Computed values

When a surface Zr atom (bonded to 6 O, and to O of the adsorbate; 1.3 Å below the adsorbate-free surface's top heavy atom) beside intact adsorbed CO2 on bare (-111) surface of monoclinic ZrO2 (coverage 0.75 per nm²) is calculated with PBEsol ΔSCF on r2SCAN+rVV10 geometries (remark: its lab check passed, but had no case like this; its calibration, in a metal, may not carry over; less sure for a transition metal in a compound), the E_B(Zr 3d5/2) (adsorbate-free surface E_vac = 0, calibrated to one experimental line) is 186.49 eV.